Simulation summary

With r²SCAN, we obtain for RuTa2Zr2 (I4/mmm) an average interband contribution to Im(ε) in the 800–2500 nm range of 42.

Calculations on Ga2CuIr4Sc (P4/mmm) with r²SCAN yield an average interband contribution to Im(ε) in the 800–2500 nm range of 19.

Calculations on Ti4AgGa5 (P4/mmm) with r²SCAN yield an average interband contribution to Im(ε) in the 800–2500 nm range of 26.

Calculations on SnPt8La3 (R3m) with r²SCAN yield an average interband contribution to Im(ε) in the 800–2500 nm range of 36.

Calculations on PtTaGe (Pnma) with r²SCAN yield an average interband contribution to Im(ε) in the 800–2500 nm range of 28.

With r²SCAN, we obtain for Cu6PtPd5 (C2/m) an average interband contribution to Im(ε) in the 800–2500 nm range of 31.

Calculations on NiIr3 (I4/mmm) with r²SCAN yield an average interband contribution to Im(ε) in the 800–2500 nm range of 101.

Calculations on Pd4Y5Ge6 (Immm) with r²SCAN yield an average interband contribution to Im(ε) in the 800–2500 nm range of 22.

With r²SCAN, we obtain for tetragonal Mo5Si3 (I4/mcm) an average interband contribution to Im(ε) in the 800–2500 nm range of 61.

With r²SCAN, we obtain for NiZr4N2 (Cmcm) an average interband contribution to Im(ε) in the 800–2500 nm range of 32.

With r2SCAN+rVV10, we obtain for Bi2SbSe4 (C2/m) an average interband contribution to Im(ε) in the 800–2500 nm range of 12.

With r²SCAN, we obtain for Nb4RhS8 (P63/mmc) an average interband contribution to Im(ε) in the 800–2500 nm range of 16.

Calculations on BiAuLa (C2/m) with r2SCAN+rVV10 yield an average interband contribution to Im(ε) in the 800–2500 nm range of 23.

Calculations on Zn3Ir2Ti4 (C2/m) with r²SCAN yield an average interband contribution to Im(ε) in the 800–2500 nm range of 36.

With r²SCAN, we obtain for HfYP2 (R-3m) an average interband contribution to Im(ε) in the 800–2500 nm range of 6.8.

With r²SCAN, we obtain for GaMo2TiC2 (P63/mmc) an average interband contribution to Im(ε) in the 800–2500 nm range of 29.

With r²SCAN, we obtain for Ir3WTi4 (I4/mmm) an average interband contribution to Im(ε) in the 800–2500 nm range of 26.

With r²SCAN, we obtain for Pd5SnSb (P4/mmm) an average interband contribution to Im(ε) in the 800–2500 nm range of 44.

With r²SCAN, we obtain for ZnIr3 (I4/mmm) an average interband contribution to Im(ε) in the 800–2500 nm range of 56.

With r²SCAN, we obtain for Zn2Ti5C3 (R-3m) an average interband contribution to Im(ε) in the 800–2500 nm range of 33.

Calculations on AlAu2Ag2 (Cmc21) with r²SCAN yield an average interband contribution to Im(ε) in the 800–2500 nm range of 42.

With r²SCAN, we obtain for Ru2AlAs (P4/mmm) an average interband contribution to Im(ε) in the 800–2500 nm range of 13.

Calculations on SnZrAu2 (I4/mmm) with r²SCAN yield an average interband contribution to Im(ε) in the 800–2500 nm range of 26.

Calculations on Zr4CS (C2/m) with r²SCAN yield an average interband contribution to Im(ε) in the 800–2500 nm range of 30.

With r²SCAN, we obtain for SrCaZn (P4/mmm) an average interband contribution to Im(ε) in the 800–2500 nm range of 24.

Calculations on YFeAl2 (Cmcm) with r²SCAN yield an average interband contribution to Im(ε) in the 800–2500 nm range of 27.

With r²SCAN, we obtain for Cu4Sc3Si4 (Immm) an average interband contribution to Im(ε) in the 800–2500 nm range of 21.

With r²SCAN, we obtain for GaNi6Zr (P4/mmm) an average interband contribution to Im(ε) in the 800–2500 nm range of 41.

Calculations on Mo2Hf (I4/mmm) with r²SCAN yield an average interband contribution to Im(ε) in the 800–2500 nm range of 30.

With r²SCAN, we obtain for GaCo2Ge2 (P-3m1) an average interband contribution to Im(ε) in the 800–2500 nm range of 22.

With r²SCAN, we obtain for MnHf2Si2 (P4/mbm) an average interband contribution to Im(ε) in the 800–2500 nm range of 31.

With r²SCAN, we obtain for Co2Pr5B6 (R-3m) an average interband contribution to Im(ε) in the 800–2500 nm range of 23.